Computed values

formula	symmetry	system	functional	remark	result
Na2NiF4	Pbam	-	HSE06	the magnetic order is undecided	maximum local magnetic moment 1.75 Bohr magnetons; magnetic polarization J 0.00 T; energy advantage of parallel spin alignment over the best alternative arrangement 0.0 meV per magnetic atom
nickel silicide Ni2Si3	P6_3/mmc	point defect B_i	r2SCAN	with one Ni atom pushed out of its site, with the framework broken	interstitial boron binding energy -1.38 eV
low-temperature monoclinic barium bismuth oxide	P2_1/c	-	HSE06	-	calculated minimum direct band gap 1.79 eV
intermetallic Mn3Ru	Cmcm	-	r2SCAN	-	modulus of elasticity in shear 59 GPa; tensile modulus 152 GPa
manganese cobalt silicide Mn2Co3Si	P6_3/mmc	-	r2SCAN	-	net spin moment 2.07 Bohr magnetons per atom
TiNbSbO6	P-1	-	r2SCAN	-	net spin moment 0.00 Bohr magnetons per atom
magnesium hafnium nitride MgHf3N	Cmcm	(041) slab	r2SCAN	-	surface formation energy 1.71 J m-2
CuAlSnSe4	I-4	(123) surface	r2SCAN	may be polar	surface formation energy 0.52 J m-2
Sc6N5	C2/m	interstitial B	r2SCAN	-	interstitial boron binding energy -0.72 eV; relaxation volume Ω_rel of an interstitial boron atom 6.5 Å^3; change in total magnetic moment of the cell on adding one B atom 0.00 Bohr magnetons
scandium tungsten oxide Sc2WO6	Pbcn	-	r2SCAN	-	net spin moment 0.00 Bohr magnetons per atom
intermetallic TiCu2	Cmcm	-	r2SCAN	-	modulus of elasticity in shear 54 GPa; tensile modulus 145 GPa
Y8Si7CO28	Cm	-	r²SCAN0	-	calculated energy band gap 7.34 eV
intermetallic Zr4Ti3	P6_3/m	(10-12) slab	r2SCAN	-	electron work function 3.66 eV
scheelite-type barium tungsten oxide	I4_1/a	-	r²SCAN, from the elastic constants	-	longitudinal sound velocity vl (polycrystalline average) 3.94 km/s; shear-wave speed in the polycrystal 2.04 km/s; θD from the elastic constants Cij 263 K
praseodymium bismuth oxide Pr3BiO6	Ia-3	-	HSE06	4f moments left out	net spin moment 0.00 Bohr magnetons per atom
intermetallic TiNi2Cu	Pmmn	-	RPBE	−0.99 eV on another face	*OH adsorption energy ΔE from RPBE -0.51 eV